First-principles data

TiO2-Nb2O5-PbO glass (molar ratio 82.2:11.1:6.7)
functional: r2SCAN+rVV10
remark: a learned potential made the glass
isochoric specific heat capacity from harmonic phonons at 100 K: 0.212 J/(g K)
isochoric specific heat capacity from harmonic phonons at 150 K: 0.335 J/(g K)
isochoric specific heat capacity from harmonic phonons at 200 K: 0.433 J/(g K)
isochoric specific heat capacity from harmonic phonons at 250 K: 0.507 J/(g K)
isochoric specific heat capacity from harmonic phonons at 300 K: 0.562 J/(g K)
isochoric specific heat capacity from harmonic phonons at 400 K: 0.633 J/(g K)